Calculated properties

According to r2SCAN+U, TlCuHg$_{2}$F$_{8}$ (space group P$\bar{1}$) has an electrons per atom (filled shells, Hg 5d) of 9.9, a band centre from the Fermi level (filled shells, Hg 5d) of -5.87 eV, an electrons per atom (filled shells, F 2p) of 5.7 and a band centre from the Fermi level (filled shells, F 2p) of -4.79 eV.
At the r2SCAN+rVV10 level, Sn$_{3}$S$_{2}$Cl$_{2}$ (space group C2/m) shows an electrons per atom (filled shells, Sn 5s) of 1.8, a band centre from the valence band top (filled shells, Sn 5s) of -5.73 eV, an electrons per atom (filled shells, Sn 5p) of 1.6, an electrons per atom (filled shells, S 3p) of 4.6, a band centre from the valence band top (filled shells, S 3p) of -3.27 eV and an electrons per atom (filled shells, Cl 3p) of 5.4.
At the DFT-r2SCAN level, K$_{2}$CeTeO$_{6}$ (space group Fm$\bar{3}$m) shows an electrons per atom (filled shells, K 3p) of 6.0, a band centre from the valence band top (filled shells, K 3p) of -11.40 eV, an electrons per atom (filled shells, Ce 5d) of 1.5, a band centre from the valence band top (filled shells, Ce 5d) of -2.86 eV, an electrons per atom (filled shells, Ce 4f) of 0.9 and a band centre from the valence band top (filled shells, Ce 4f) of -1.52 eV.
According to r2SCAN+rVV10, BiIn2Se4I (space group Pnma) has an electrons per atom (filled shells, Se 4p) of 4.5, a band centre from the valence band top (filled shells, Se 4p) of -1.88 eV, an electrons per atom (filled shells, I 5p) of 5.2 and a band centre from the valence band top (filled shells, I 5p) of -1.76 eV.
According to DFT-r2SCAN, antiperovskite Sc$_{3}$InB has an electrons per atom (filled shells, B 2p) of 2.8 and a band centre from the Fermi level (filled shells, B 2p) of -1.23 eV.
According to DFT-r2SCAN, Ac3AuO6 (space group P2/m) has an electrons per atom (filled shells, Au 5d) of 8.8, a band centre from the valence band top (filled shells, Au 5d) of -3.92 eV, an electrons per atom (filled shells, Ac 6d) of 1.1, a band centre from the valence band top (filled shells, Ac 6d) of -2.13 eV, an electrons per atom (filled shells, Ac 5f) of 0.4 and a band centre from the valence band top (filled shells, Ac 5f) of -1.56 eV.
At the r2SCAN+U level, Ba$_{3}$ZnFe$_{2}$O$_{9}$ (space group P$\bar{3}$m1) shows an electrons per atom (filled shells, O 2p) of 5.1 and a band centre from the Fermi level (filled shells, O 2p) of -1.94 eV.
According to DFT-r2SCAN, Sr2AgO2F (space group R-3m) has an electrons per atom (filled shells, Ag 4d) of 9.7, a band centre from the valence band top (filled shells, Ag 4d) of -2.41 eV, an electrons per atom (filled shells, O 2p) of 5.3, a band centre from the valence band top (filled shells, O 2p) of -1.40 eV, an electrons per atom (filled shells, F 2p) of 5.8 and a band centre from the valence band top (filled shells, F 2p) of -4.36 eV.